Calculated properties

| Crystal | Symmetry | System | Functional | Result |
|---|---|---|---|---|
| TaCo2RhH | P4/mmm | double counting: fixed, kelvin: 600 | PBEsol+DMFT at 600 K with a fixed double counting, paramagnetic | paramagnet's gap by DMFT 0.0 eV; mass enhancement by DMFT 1.5; electronic heat capacity coefficient γ by DMFT, per formula unit 16.7 mJ/(mol K²); paramagnet's largest lasting local moment along one axis by DMFT 0.3 μB; largest instantaneous local moment along one axis by DMFT 1.43 μB |
| As1 Hg3 I1 Se4 | P63mc | - | HSE06 | calculated least direct gap 2.09 eV |
| As1 Cr2 O7 | P21 | - | the filling of voids (a learned potential's choice of filling) | Li atoms taken up per formula unit 1 |
| As1 O1 Pr1 S2 | P21/c | - | PBE | energy of formation -1.59 eV per atom |
| calcium hydride iodide | P4/nmm | - | r²SCAN+rVV10 | calculated band gap 3.61 eV |
| AcF3 | P63/mmc | - | r²SCAN | bulk modulus 110 GPa |
| Co7 Li4 O14 | C2/m | - | r²SCAN+U | net moment 0.00 μB per atom |
| F3 H3 Mg5 Ni4 O9 | P3m1 | - | r²SCAN+U | density 4.05 g/cm³ |